Computed values

* Cd-doped AlP (F-43m, 6.25% of Al sites substituted, 1.5×10²¹ cm⁻³), periodic array of neutral dopants, at the undoped r2SCAN lattice, no spin-orbit coupling: r2SCAN (remark: the same calculation in HSE06 missed its lab check; the mass is rough, as the band is strongly mixed) optical effective mass of the holes 0.709 m_e, unscreened plasma energy 1.72 eV
* Be-doped SiGe (F-43m, 7.3×10²⁰ cm⁻³, 3.12% of Ge sites substituted), ordered alloy, periodic array of neutral dopants, at the undoped r2SCAN lattice, no spin-orbit coupling: HSE06 on r2SCAN geometries (remark: this method missed its lab check) optical effective mass of the holes 0.347 m_e, unscreened plasma energy 2.41 eV